Simulation summary

Q: What does r2SCAN give for TbPd2Si2 (space group I4/mmm)?
A: The plasma frequency anisotropy ωp,mid/ωp,max along the principal axes is 0.69, the solar-weighted absorptance of a planar surface is 39 %, the T_vis (daylight, 10 nm thick film) is 43 %, the plasmonic FOM (−Re ε/Im ε) at 633 nm is 0.47, the optical reflectance for 633 nm light is 59 % and the variation of reflectance R with polarisation at 633 nm is 21 points.

Task: estimate the r2SCAN+rVV10 result for TiS (space group P6_3/mmc).
Answer: plasma frequency anisotropy ωp,mid/ωp,max along the principal axes 0.99, solar-weighted absorptance of a planar surface 41 %, T_vis (daylight, 10 nm thick film) 28 %, plasmonic FOM (−Re ε/Im ε) at 1550 nm 0.28, optical reflectance for 1550 nm light 72 % and variation of reflectance R with polarisation at 1550 nm 1 points

Task: estimate the r2SCAN result for ZrSiS (space group P4/nmm).
Answer: plasma frequency anisotropy ωp,mid/ωp,max along the principal axes 1, solar-weighted absorptance of a planar surface 54 %, T_vis (daylight, 200 nm thick film) 0.00 %, plasmonic FOM (−Re ε/Im ε) at 555 nm 0.00, optical reflectance for 555 nm light 45 % and variation of reflectance R with polarisation at 555 nm 2 points

Q: What does r2SCAN give for Re3Rh (space group P6_3/mmc)?
A: The plasma frequency anisotropy ωp,mid/ωp,max along the principal axes is 0.74, the solar-weighted absorptance of a planar surface is 38 %, the T_vis (daylight, 200 nm thick film) is 0.00 %, the plasmonic FOM (−Re ε/Im ε) at 555 nm is 0.00, the optical reflectance for 555 nm light is 52 % and the variation of reflectance R with polarisation at 555 nm is 2 points.

Task: estimate the r2SCAN result for Sc4BS3 (space group Cmmm).
Answer: plasma frequency anisotropy ωp,mid/ωp,max along the principal axes 0.97, solar-weighted absorptance of a planar surface 60 %, T_vis (daylight, 10 nm thick film) 48 %, plasmonic FOM (−Re ε/Im ε) at 633 nm 0.00, optical reflectance for 633 nm light 36 % and variation of reflectance R with polarisation at 633 nm 6 points

Q: What does r2SCAN give for Y6Ga2Al (space group Immm)?
A: The plasma frequency anisotropy ωp,mid/ωp,max along the principal axes is 0.77, the solar-weighted absorptance of a planar surface is 45 %, the T_vis (daylight, 200 nm thick film) is 0.00 %, the plasmonic FOM (−Re ε/Im ε) at 555 nm is 0.14, the optical reflectance for 555 nm light is 51 % and the variation of reflectance R with polarisation at 555 nm is 5 points.

Q: What does r2SCAN give for CoNiSi4 (space group P4/mmm)?
A: The plasma frequency anisotropy ωp,mid/ωp,max along the principal axes is 1, the solar-weighted absorptance of a planar surface is 49 %, the T_vis (daylight, 200 nm thick film) is 0.00 %, the plasmonic FOM (−Re ε/Im ε) at 555 nm is 0.00, the optical reflectance for 555 nm light is 35 % and the variation of reflectance R with polarisation at 555 nm is 0 points.

Q: What does r2SCAN give for Sc7Pd2Te2 (space group Imm2)?
A: The plasma frequency anisotropy ωp,mid/ωp,max along the principal axes is 0.34, the solar-weighted absorptance of a planar surface is 51 %, the T_vis (daylight, 10 nm thick film) is 43 %, the plasmonic FOM (−Re ε/Im ε) at 633 nm is 0.05, the optical reflectance for 633 nm light is 46 % and the variation of reflectance R with polarisation at 633 nm is 4 points.